Simulation summary

Crystal  Space group  Method  Intrinsic resistivity at 300 K [μΩ·cm]
Hf2P3Se  P4mm  GGA-PBEsol  31
full-Heusler SnNi₂Sc  -  r2SCAN meta-GGA  42
YMg2In  P4/mmm  r2SCAN meta-GGA  16
TiGeSb  P4/nmm  r2SCAN meta-GGA  25
InRh₂Y  Fm-3m  r2SCAN meta-GGA  16
Pd₅CaP  P4/mmm  GGA-PBEsol  11
Al₂Th  P6/mmm  r2SCAN meta-GGA  19
Li2NiSn2  I41/amd  r2SCAN meta-GGA  13
KZr3C2O2  R-3m  r2SCAN meta-GGA  21
Ir₂SrSi₂  I4/mmm  r2SCAN meta-GGA  15
BePtSr  P2₁3  r2SCAN meta-GGA  90
Ga₅Mg₃Sr₂  C222  r2SCAN meta-GGA  19
Ir₂La₂Br  P-6m2  r2SCAN meta-GGA  140
MgB  P6₃/mmc  r2SCAN meta-GGA  7
Pt₂Li₂B  Pbam  r2SCAN meta-GGA  13
Ni₂LaAs₂  P4/nmm  r2SCAN meta-GGA  48